First-principles data

With r²SCAN+rVV10, we obtain for a freestanding Hf0.5Zr0.5O2 membrane with (100) faces and 6 cation layers, derived from the polar oIII polymorph (Pca2_1) (polar axis: c, ordering: alternate Hf and Zr planes, adsorbate loading per face: 3 H2O per 26 Å²) (remark: not checked against measurements) an average M–O_2c bond length on the positive polar face of 2.03 Å, a mean net Bader charge of O coordinated to 2 metal atoms at the positive polar face of -1.28 e, an average M–O_3c bond length on the positive polar face of 2.14 Å, a mean net Bader charge of O coordinated to 3 metal atoms at the positive polar face of -1.35 e, an average M–OH distance for OH bridging 2 metal centers on the P+ side of 2.15 Å and an average QTAIM charge of OH with 2 cation neighbors at the surface with positive polarization charge of -0.69 e.
With r²SCAN+rVV10, we obtain for a substrate-free ZrO2 film 6 cation layers thick, cut parallel to the (001) plane of the antipolar Pbca crystal (planes indexed in a 10.1 × 5.3 × 5.1 Å lattice, strained by -1.5% along both in-plane axes, bare surfaces) (remark: not checked against measurements) an average bond length of 2-fold coordinated surface O of 2.00 Å, an average Bader charge on surface O atoms bonded to 2 cations of -1.27 e, an average bond length of 3-fold coordinated surface O of 2.13 Å, an average Bader charge on surface O atoms bonded to 3 cations of -1.32 e, an average bond length of 4-fold coordinated surface O of 2.23 Å and an average Bader charge on surface O atoms bonded to 4 cations of -1.36 e.
With r²SCAN+rVV10, we obtain for a freestanding HfO2 membrane with (111) faces and 2 cation layers, derived from the polar oIII polymorph (Pca2_1) (polar axis ∥ c, adsorbate-free) (remark: not checked against measurements) a mean M–(μ_2-O) bond distance on the face with negative bound charge of 1.98 Å, a Bader charge averaged over O atoms bound to 2 cations on the face with negative polarization charge of -1.25 e, a mean M–(μ_3-O) bond distance on the face with negative bound charge of 2.13 Å, a Bader charge averaged over O atoms bound to 3 cations on the face with negative polarization charge of -1.33 e, a mean M–(μ_4-O) bond distance on the face with negative bound charge of 2.18 Å and a Bader charge averaged over O atoms bound to 4 cations on the face with negative polarization charge of -1.31 e.